First-principles data

ωB97M-V/C-PCM//B3LYP-D4 run on aqueous-phase reaction of H3PO4, aided by H3O⁺, with the silicon nitride model compound Si(NH2)2F-NHSiH3 to break the Si–N bond, extra explicit H2O: 3, etchant: 1 mol/L, preassociated, mechanism: associative (remark: this method missed its lab check; in ωB97M-V/SMD it lies below a neighboring minimum, so is no barrier from that side) finished: Gibbs free energy of the first transition state (Si-O bond formation) relative to the separated reactants at 25 °C = -14.9 kJ mol⁻¹, G(TS5) − G(separated reactants) for H transfer at 25 °C = -123.9 kJ mol⁻¹
PBE0-D3(BJ)/SMD//B3LYP-D4 run on Si–Si bond rupture in aqueous medium with HF2⁻ as the etching species (silicon represented by the cluster Si(SiH3)2F–SiH3), 3 additional explicit water molecules, 1 M etchant, associative mechanism (remark: this method missed its lab check; no saddle was found, so a constrained structure stands in for it) finished: Gibbs free energy of the first transition state (Si-F bond formation) relative to the separated reactants at 25 °C = 45.4 kJ mol⁻¹
LC-ωPBE-D3(BJ)/SMD//B3LYP-D4 run on aqueous cleavage of the Si-As bond of Si(OH)3-AsH2 (a cluster model of arsenic-doped silicon) by water, model with 3 extra explicit waters, reacting associatively in pure water (remark: this method missed its lab check; in ωB97M-V/SMD it lies below a neighboring minimum, so is no barrier from that side) finished: Gibbs free energy of the first transition state (Si-O bond formation) relative to the separated reactants at 25 °C = 62.1 kJ mol⁻¹, G(TS3, 2 H transfers) − ΣG(isolated reactants) at 25 °C = 64.6 kJ mol⁻¹
r2SCAN-D4/SMD//B3LYP-D4 run on aqueous cleavage of the Si-O bond of SiF3-OSO2OH (a cluster model of SiO2 in sulfuric acid) by HF2⁻, 3 additional explicit water molecules, 1 M etchant, associative mechanism (remark: this method missed its lab check; no saddle was found, so a constrained structure stands in for it) finished: Gibbs free energy of the first transition state (Si-F bond formation) relative to the separated reactants at 25 °C = -69.8 kJ mol⁻¹
DLPNO-CCSD(T)/CBS//B3LYP-D4 plus ωB97M-V/SMD solvation run on B–O cleavage of [B(OH)F2-OSiH3]⁻(aq) by HF2⁻(aq) (borosilicate glass cluster model), 3 extra explicit H2O, [etchant] = 1 M, dissociative mechanism (remark: this method missed its lab check; in ωB97M-V/SMD it lies below a neighboring minimum, so is no barrier from that side; continuum solvation is poor at so high a charge) finished: Gibbs energy of the first transition state relative to the separated reactants (B-O breaks and H transfer, 25 °C) = 88.9 kJ/mol
ωB97M-V/C-PCM//B3LYP-D4 run on the aqueous cleavage of the Ge-Si bond of GeH(GeH3)(SiH3)-SiH3 (a cluster model of SiGe) by OH⁻, 3 further explicit waters, etchant at 1 mol/L, direct path with no adduct (remark: this method missed its lab check; no saddle was found, so a constrained structure stands in for it) finished: Gibbs free energy of the first transition state (Ge–O formation, Ge–Si cleavage and H transfer) relative to the separated reactants at 25 °C = 123.7 kJ mol⁻¹
LC-ωPBE-D3(BJ)/SMD//B3LYP-D4 run on the aqueous cleavage of the Si-Si bond of SiH(SiH3)(OH)-SiH3 (a cluster model of silicon) by water, 3 further explicit waters, in pure water, associative path (remark: this method missed its lab check; in ωB97M-V/SMD it lies below a neighboring minimum, so is no barrier from that side) finished: Gibbs activation energy ΔG‡ of TS1 measured from the separate reactants (2 H transfers with formation of the Si-O bond, 25 °C) = 88.9 kJ mol⁻¹
ωB97M-V/C-PCM//B3LYP-D4 run on the aqueous cleavage of the Ge-H bond of GeH(SiH3)(OH)-H (a cluster model of SiGe) by F⁻, 3 further explicit waters, etchant at 1 mol/L, associative path (remark: this method missed its lab check; no saddle was found, so a constrained structure stands in for it) finished: Gibbs free energy of the first transition state (Ge-F bond formation) relative to the separated reactants at 25 °C = 59.2 kJ mol⁻¹, free energy of the second transition state (Ge–H bond breaking) relative to the isolated reactants at 25 °C = 140.7 kJ mol⁻¹
ωB97M-V/SMD//B3LYP-D4 run on Si–Cl bond rupture by F⁻(aq) in the post-halogen-etch silicon model cluster Si(SiH3)3–Cl, 3 additional explicit water molecules, 1 M etchant, associative mechanism (remark: this method missed its lab check; no saddle was found, so a constrained structure stands in for it; in ωB97M-V/SMD it lies below a neighboring minimum, so is no barrier from that side) finished: Gibbs free energy of the first transition state (Si-F bond formation) relative to the separated reactants at 25 °C = 29.0 kJ mol⁻¹
LC-ωPBE-D3(BJ)/SMD//B3LYP-D4 run on HO2⁻-driven oxidation in aqueous medium of the Ge–Si bond in a cluster mimicking SiGe beneath a native oxide film (Ge(OSiH3)3-SiH3), reactants plus 3 explicit H2O, etchant conc. 1 M, multistep oxidative route (remark: this method missed its lab check; the vibrations don't confirm a saddle) finished: Gibbs free energy of the first transition state (Ge-O bond formation) relative to the separated reactants at 25 °C = 26.1 kJ mol⁻¹
ωB97M-V/SMD//B3LYP-D4 run on Si–Si backbond rupture by F⁻ in an aqueous medium at a Si(100) site modeled as Si(OH)F-Si on an edge of a Si10 cage with H termination, 3 additional explicit water molecules, 1 M etchant, associative mechanism (remark: this method missed its lab check; in ωB97M-V/SMD it lies below a neighboring minimum, so is no barrier from that side) finished: Gibbs free energy of the first transition state (Si-F bond formation) relative to the separated reactants at 25 °C = 12.1 kJ mol⁻¹
ωB97M-V/SMD//B3LYP-D4 run on the aqueous cleavage of the Si-O bond of SiF3-OSi(OH)3 (a cluster model of SiO2) by F⁻, 3 further explicit waters, etchant at 1 mol/L, associative path (remark: this method missed its lab check; no saddle was found, so a constrained structure stands in for it; in ωB97M-V/SMD it lies below a neighboring minimum, so is no barrier from that side) finished: Gibbs free energy of the first transition state (Si-F bond formation) relative to the separated reactants at 25 °C = 9.0 kJ mol⁻¹